Calculated properties

Q: What does r²SCAN on HSE06 geometries give for Mn on Si's site in Si2N2O (Cmc21) (charge 0, spin 3/2, about C1 symmetry, nucleus: Mn with 1 O at 1.77 Å and 3 N at 1.81 to 1.84 Å, part of the defect and with the most spin) (remark: not checked against measurements; the sign means little, as η is near 1)?
A: The C_Q(⁵⁵Mn) is -72.8 MHz.

Task: estimate the r²SCAN result for the Oᵢ–Al_Y pair in cubic Y₂O₃ (charge -2, C1 symmetry, local vibrational mode: the 5th highest of 5) (remark: its lab check passed, but had no case like this; may lie within the host's longitudinal optical band).
Answer: harmonic wavenumber ν̃ 641 cm-1 and ¹⁸O-labelled mode wavenumber in the harmonic approximation (label replacing the ¹⁶O of the defect) 635 cm-1

Task: estimate the r²SCAN ΔSCF on r²SCAN+rVV10 geometries result for an O atom (in O2; bonded to O, and to N of the surface) of reacted O2 (split into O (on N) and O (on Si)) on F- and NH-terminated amorphous Si₃N₄ (4.3 and 4.3 per nm², respectively) (coverage 0.86 per nm²) (remark: not checked against measurements; one small patch, and a learned potential made the glass; the surface is metastable, as it has a lower form; other products may be lower).
Answer: initial-state O 1s chemical shift referenced to O bonded to 2 H atoms in the free H₂O molecule 2.72 eV

Task: estimate the r²SCAN+rVV10 result for a freestanding (111) film of cubic-phase CeO₂ (fluorite, space group Fm-3m) with a thickness of 5 cation layers (with 5 HF taken up on each face per 51 Å² cell) (remark: not checked against measurements).
Answer: effective coordination number (ECoN) of cation layer 1, counted from the surface (average of the two surfaces) 7.7, effective coordination number (ECoN) of cation layer 2, counted from the surface (average of the two surfaces) 8.0 and effective coordination number (ECoN) of cation layer 3, counted from the surface (average of the two surfaces) 8.0

Task: estimate the r²SCAN result for a Ga atom (bonded to 4 O; 3.75 Å from the defect) at an O vacancy holding two H (charge +2; as one H on metal and a hydroxyl; the missing O was bonded to 1 In, 1 Ga and 1 Zn; nearest metals Ga at 2.0 Å, In at 2.2 Å, Zn at 2.2 Å, Ga at 3.2 Å and Ga at 3.8 Å) in amorphous In-Ga-Zn oxide (In:Ga:Zn = 1:4:1) (remark: not checked against measurements; a learned potential made the glass; without the cell's charged background, about 0.2 eV higher per unit of positive charge; with the core hole its sign may differ).
Answer: Ga 1s binding energy shift without final-state effects, relative to the Ga average in the defect-free film -0.11 eV and Ga 1s binding energy shift without final-state effects, relative to the same atom in the absence of the defect -0.16 eV

Q: What does HSE06-D3(BJ)//r²SCAN+rVV10 with a CCSD(T) cluster correction give for the etch step (*Si)Si(OH)3 + H2O2(g) → *Si(OH) + Si(OH)4(g) (H2O2 breaking the last Si-Si back bond; once the site has reacted with 2 H2O) on Si(110), with one H on each top Si atom (1.25 nm² cell) (remark: not checked against measurements; may include the relief of strain in an etched pit)?
A: The ΣE(isolated products) − ΣE(isolated reactants) is -6.64 eV, the relative energy of the adsorbed product state (separated reactants = 0) is -7.30 eV and the energy required to desorb the volatile reaction product is 0.66 eV.

Q: What does HSE06 ΔSCF on r²SCAN+rVV10 geometries give for a C atom (in C6H16HfN2O; bonded to 3 H and N; one of 2 alike) of the adsorbed product of the step O-Hf(NEtMe)3* + O → O-HfO(NEtMe)2* + NEtMe (earlier: Hf(NEtMe)4 binds at O-H and loses NEtMe as HNEtMe) on low-cristobalite SiO₂ (101) facet terminated by single silanols at 4.9/nm² (coverage 0.61 per nm²) (remark: its lab check passed, but had no case like this; the product may have lower forms)?
A: The C 1s BE (vs. E_vac of the adsorbate-free surface, one-point calibration to experiment) is 291.25 eV.

Task: estimate the r²SCAN molecular dynamics result for the recoil ejection of WF from the surface of initially clean W(110) surface with F at a coverage of 7.1 × 10¹⁴ cm⁻² (kick along the outward normal to the group WF as a whole with ligands that it shared with its neighbours, which has 10 W-W, 1 W-F and 1 F-W bonds to the surface and whose W lies 1.55 Å below the highest atom, 0.85 nm² cell at 0 K, one trajectory after a recoil of 11.99 eV).
Answer: upward displacement of the WF after 16.02 fs 0.530 Å, upward displacement of the WF after 33.33 fs 1.05 Å, upward displacement of the WF after 51.21 fs 1.52 Å, upward displacement of the WF after 74.23 fs 2.04 Å, upward displacement of the WF after 100.27 fs 2.53 Å and upward displacement of the WF after 134.67 fs 3.03 Å

Task: estimate the HSE06 on r²SCAN geometries result for an O atom (bonded to 3 In and 1 Ga; 2.78 Å from the defect) at an O vacancy with one H 2.1 Å away (charge -1; as H on metal; the missing O was bonded to 2 In and 1 Ga; the metals nearest to the vacant site are Ga at 1.6 Å, In at 2.0 Å, In at 2.2 Å, In at 3.7 Å and Ga at 3.7 Å) in a-InGaO (In:Ga = 1:1) (remark: such values missed their lab check; a learned potential made the glass; it may ionize in a larger cell; metals trap two of the electrons, and in HSE06 such forms are almost never as stable as charge +1; the sign means little, as η is near 1).
Answer: nuclear quadrupole coupling constant C_Q of ¹⁷O 2.73 MHz

Task: estimate the rev-vdW-DF2 result for the band of the O-H stretch of OH bonded to In and Zr (mixed with the O-H stretch of OH bonded to Ga; one mode per cell) at the reacting site after the step O-ZrCl3* + H2O → O-ZrCl2(OH)* + HCl (earlier: ZrCl4 binds at O-H and loses Cl as HCl) on a-InGaZnO₄ (6.9 OH/nm²) (1.2 nm² cell) (remark: not checked against measurements; one small patch, and a learned potential made the glass; other bonds also changed, which the equation doesn't show; the product may have lower forms).
Answer: infrared intensity I_⊥ (per cell, field perpendicular to the surface plane) 0.4 km/mol

Q: What does ωB97X-D3(BJ) give for the gas-phase abstraction Si(CH3)3(N(CH3)2) + Cl → Si(CH2)(CH3)2(N(CH3)2) + HCl?
A: The activation entropy at 298 K and 1 bar relative to the separated reactants on the doublet surface is -122.0 J/(mol K) and the ΔZPE‡ (doublet, relative to separated reactants) is -17.5 kJ mol⁻¹.

Task: estimate the ωB97M-V/SMD//B3LYP-D4 result for the rupture of the silicon–silicon bond in a SiF₃-SiH₃ cluster representing silicon by HF together with H₃O⁺ in aqueous medium (3 further explicit waters, etchant at 1 mol/L, its parts already together, associative path) (remark: this method missed its lab check).
Answer: gas-phase electronic energy term in the Gibbs free energy barrier ΔG‡ at 25 °C 204.5 kJ mol⁻¹, continuum solvation contribution to the Gibbs energy of activation at 25 °C -135.3 kJ mol⁻¹, ZPE correction to the activation free energy at 25 °C 12.4 kJ mol⁻¹, thermal correction to ΔH‡ at 25 °C (ZPE not included) 0.0 kJ mol⁻¹ and contribution of the entropy of activation to ΔG‡ at 25 °C (−TΔS‡) 54.0 kJ mol⁻¹